When BaMg2S3 [P-3m1] is calculated with vdW-DF-cx, the mean electron effective mass is 0.47 m_e.

When SrHf2Pt2 [I4/mmm] is calculated with PET-OMat-S (machine-learned potential), the shear modulus (Hill average) is 40.09 GPa, the Young's modulus (Hill average) is 105.7 GPa, the elastic constant C11 is 159.4 GPa, the elastic constant C12 is 79.04 GPa, the elastic constant C13 is 69.01 GPa and the elastic constant C33 is 126.2 GPa.